Calculated properties

We ran HSE06 on interstitial O near the interface of HfO2/SiO2 on Si(001) (2.0 Å into the amorphous SiO2 from interface 2, the first interface of SiO2 with HfO2, bonded to 2 Hf + 1 Si at charge -2, Fermi level at the VBM of Si, against O2 molecules) (remark: one site in one model; the defect moves or rebonds away from this site; not checked against measurements) and found that its formation energy (q = -2) is -1.90 eV.
When O interstitial in amorphous In-Ga-Zn-O (In:Ga:Zn = 2:1:2) (at a site where it rests at charge 0 as a peroxide ion, with O bonded to Ga at 1.97 Å, In at 2.24 Å, and O bonded to Zn at 1.98 Å, Zn at 2.00 Å, Zn at 2.43 Å, Fermi level at the conduction band minimum, against ½O2) is calculated with HISS (remark: a learned potential made the glass; not checked against measurements, and a related check on crystals missed; a single hole may be bound too weakly; one site in one model; includes a lasting rearrangement of the glass), the defect formation energy, q = -1 is -0.01 eV.
We ran r²SCAN+rVV10//rev-vdW-DF2 on COOH adsorbed on Ru(0001) precovered with 1.3 dmbd per nm² (1.59 nm² cell, dmbd: 2,3-dimethylbutadiene) (remark: the same calculation in rev-vdW-DF2 missed its lab check on clean surfaces) and found that its formation energy relative to H2O(g), CH4(g) and H2(g) is 0.85 eV.
When H adatom on Ir(211) precovered with 5.5 O atoms per nm² (1.09 nm² cell) is calculated with r²SCAN+rVV10//rev-vdW-DF2 (remark: the same calculation in rev-vdW-DF2 missed its lab check on clean surfaces), the E_form (ref. H2(g)) is -0.55 eV and the change in adsorbate binding energy from the clean surface (positive = weakened, negative = strengthened) is 0.36 eV.
When an O vacancy holding one H in amorphous In-La oxide (In:La = 5:1) (mean over sites, Fermi level at the conduction band minimum, against ½O2 and ½H2) is calculated with DD-PBE0 (remark: a learned potential made the glass; not checked against measurements), the defect formation energy, q = +1 is 3.27 eV.
We ran optB88-vdW//rev-vdW-DF2 on CHCHCC on the Al-terminated (10-11) surface of Ni2Al3 (remark: the same calculation in rev-vdW-DF2 missed its lab check) and found that its reaction energy of formation from gaseous CH4 and gaseous H2 is 4.63 eV.
When Al/Ru-terminated RuAl(110) with adsorbed CH3CH(CH2)CH3 is calculated with rev-vdW-DF2 (remark: this method missed its lab check), the reaction energy of formation from gaseous CH4 and gaseous H2 is 1.79 eV.
We ran rev-vdW-DF2 on O atom adsorbed on Mo(321) at an O precoverage of 10.8 nm⁻² (1.67 nm² cell) (remark: this method missed its lab check on clean surfaces) and found that its reaction energy of formation from gaseous H2O and gaseous H2 is -1.19 eV.
When In substituting for Hf near the a-HfO2/a-InGa3Zn2O8 interface (1.4 Å into the amorphous HfO2 from interface 2, at a site bonded to 6 O, Fermi level at the VBM of amorphous InGa3Zn2O8, against tetragonal In and hcp Hf) is calculated with HISS (remark: one site in one model; not converged with the cell's size; a hybrid's energy for a metal is a doubtful reference; not checked against measurements), the formation energy (q = +1) is 6.16 eV.
When a near-interface V_Si in the Si(001)/SiO2 system, interface model 3 (7.6 Å into the Si from interface 1, at a site bonded to 4 Si, Fermi level at the VBM of Si, against Si) is calculated with HSE06 (remark: one site in one model; not checked against measurements), the formation energy (q = +2) is 4.10 eV, the formation energy (q = +1) is 3.86 eV, the formation energy (q = 0) is 4.00 eV, the formation energy (q = -1) is 4.67 eV and the formation energy (q = -2) is 5.62 eV.
When N substituting for O near the a-Al2O3/a-InGa3Zn2O8 interface (6.3 Å into the amorphous InGa3Zn2O8 from interface 1, at a site bonded to 1 Ga + 2 In + 1 Zn, Fermi level at the VBM of amorphous InGa3Zn2O8, against N2 molecules and O2 molecules) is calculated with r²SCAN (remark: one site in one model; not converged with the cell's size; not checked against measurements), the formation energy (q = +1) is 3.57 eV.
When F at an interstitial site in a-InGaZnO4 (at a site where it rests at charge -1 as a fluoride ion, with F bonded to Zn at 1.98 Å, Zn at 2.10 Å, Zn at 2.28 Å, Fermi level at the conduction band minimum, against ½F2) is calculated with DD-PBE0 (remark: a learned potential made the glass; not checked against measurements; one site in one model), the defect formation energy, q = -1 is -3.93 eV.
We ran rev-vdW-DF2 on Al(C2H5)3Cl on the Al-terminated (100) surface of NiAl (remark: this method missed its lab check) and found that its formation energy ΔE_f with respect to solid aluminum and gaseous CH4, HCl and H2 is 0.97 eV.
When an interstitial O2 in amorphous InGaZnO_x (In:Ga:Zn = 3:1:1) (at a site beside a void where it rests at charge 0 as a triplet O2 molecule, with O bonded to no metal, and O bonded to no metal, Fermi level at the conduction band minimum, against O2 gas) is calculated with HSE06 (remark: a learned potential made the glass; not checked against measurements, and a related check on crystals missed; without dispersion; one site in one model; includes a lasting rearrangement of the glass), the defect formation energy, q = -2 is 0.14 eV.
When Ta(CH2) adsorbed on the N termination of epsilon-TaN(10-11) is calculated with r²SCAN+rVV10//rev-vdW-DF2 (remark: the same calculation in rev-vdW-DF2 missed its lab check), the formation energy relative to Ta(s), CH4(g) and H2(g) is 1.32 eV.
We ran optB88-vdW//rev-vdW-DF2 on atomic H adsorbed on Si-terminated Mo3Si(110) precovered with 17.7 H per nm² (1.35 nm² cell) (remark: the same calculation in rev-vdW-DF2 missed its lab check on clean surfaces; the layer rearranges into a higher form than its reference, and a lower one may exist; an adsorbed state may be short-lived; the search may have missed a lower arrangement of the layer) and found that its E_form (ref. H2(g)) is 0.07 eV and its change in adsorbate binding energy from the clean surface (positive = weakened, negative = strengthened) is 0.09 eV.
We ran RPBE//rev-vdW-DF2 on SiF3 adsorbed on Si-terminated RhSi(011) (MnP type, axes b < a < c) carrying 15.2 preadsorbed Si per nm² (1.58 nm² cell) (remark: the same calculation in rev-vdW-DF2 missed its lab check on clean surfaces) and found that its formation energy relative to HF(g), SiH4(g) and H2(g) is -3.85 eV and its change in adsorbate binding energy from the clean surface (positive = weakened, negative = strengthened) is -0.04 eV.
We ran optB88-vdW//rev-vdW-DF2 on cyclo[CH(SiCl2)CHCHCHCH] on Mo/Si-terminated (110)-oriented tetragonal MoSi2 (remark: the same calculation in rev-vdW-DF2 missed its lab check) and found that its ΔE_f [HCl(g)/SiH4(g)/CH4(g)/H2(g) reference] is 1.62 eV.
We ran rev-vdW-DF2 on CH2CCHN adsorbed on Al/Cu-terminated θ-CuAl2(101) (remark: this method missed its lab check; the surface itself rearranges) and found that its formation energy relative to CH4(g), NH3(g) and H2(g) is 3.65 eV.
We ran HISS on interstitial H near the interface of Hf0.5Zr0.5O2/SiO2 on Si(001) (2.3 Å into the amorphous Hf0.5Zr0.5O2 from interface 2, the first interface of SiO2 with Hf0.5Zr0.5O2, bonded to 1 O at charge +1, bonded to 2 Hf at charge -1, Fermi level at the VBM of Si, against H2 molecules) (remark: one site in one model; includes a wider rearrangement of the stack; the H stays a proton, with its electrons on the stack's own atoms; not checked against measurements) and found that its formation energy (q = 0) is 0.62 eV.
When SiCl(ads) on Si-terminated t-WSi2(112) with preadsorbed Si (14.5 nm⁻²) (1.24 nm² cell) is calculated with RPBE//rev-vdW-DF2 (remark: the same calculation in rev-vdW-DF2 missed its lab check on clean surfaces; the surface itself rearranges; the layer rearranges into a lower form than its reference; the search may have missed a lower arrangement of the layer), the formation energy relative to SiH4(g), HCl(g) and H2(g) is -1.07 eV and the change in adsorbate binding energy from the clean surface (positive = weakened, negative = strengthened) is -0.42 eV.
We ran rev-vdW-DF2 on Si-terminated HfSi(210) (lattice constants b < c < a) with adsorbed SiBrCl2 (remark: this method missed its lab check; some starts fell apart, so it may be short-lived) and found that its ΔE_f [HCl(g)/SiH4(g)/HBr(g)/H2(g) reference] is -4.39 eV.
When Hf(CH3)2Cp adsorbed on Hf/N-terminated HfN(100) is calculated with optB88-vdW//rev-vdW-DF2 (remark: the same calculation in rev-vdW-DF2 missed its lab check), the formation energy relative to Hf(s), CH4(g) and H2(g) is 3.88 eV.
We ran HSE06 on an H at an O vacancy site in amorphous In Si oxide with In and Si in the atomic ratio 14:1 (mean over 3 sites with 3 In around the site, Fermi level at the conduction band minimum, against ½O2 and ½H2) (remark: a learned potential made the glass; not checked against measurements) and found that its defect formation energy, q = +1 is 2.37 eV.